Calculated properties

## a shorted capacitor of tetragonal (P4mm) BaTiO3 (001) on SrO-ended SrRuO3(001) and under Al(001), 17 cation planes thick, ending in TiO2, cubic perovskite SrRuO3 and fcc Al strained to fit the film, abrupt single-domain model, polarized away from the top interface
r2SCAN+rVV10 results
remark: not checked against measurements; an electrode reconstructed; sensitive to spin; carriers spilled into the film in r2SCAN+rVV10, so barriers and fields reflect a pinned band edge, not the interface
electric displacement field in the film's middle: 38.2 μC/cm²

## ZrB₂(0001)/w-Zn₀.₆₇Mg₀.₃₃O(0001)/ZrB₂(0001) junction in short circuit with Zr termination of both electrodes, t = 8 cation planes, ordered alloy with the scarcer cation in zigzag chains, ZrB₂ (AlB₂ structure) with in-plane lattice set to the film's, uniformly polarized
r2SCAN+rVV10 results
remark: not checked against measurements; an interface reacted; sensitive to the k-mesh; carriers spilled into the film in r2SCAN+rVV10, so barriers and fields reflect a pinned band edge, not the interface
electric displacement field in the film's middle: 86.9 μC/cm²